Simulation summary

When hexagonal Na<sub>3</sub>Ca<sub>3</sub>P<sub>2</sub>Sb in P-62m, no. 189 is calculated with r2SCAN, the mean atomic volume is 24.6 Å³ per atom.
We ran EAM (force field) on orthorhombic Ta<sub>6</sub>NiPt<sub>3</sub> in Amm2, no. 38 (-1.5% (100) biaxial strain) and found that its mean atomic volume is 16.5 Å³ per atom.
When Y2SbTe in C2/m is calculated with HSE06, the mean atomic volume is 29.3 Å³ per atom.
When rhombohedral Li<sub>4</sub>CaSb<sub>2</sub> in R-3m, no. 166 is calculated with PET-OMAD-S (machine-learned potential), the mean atomic volume is 21.2 Å³ per atom.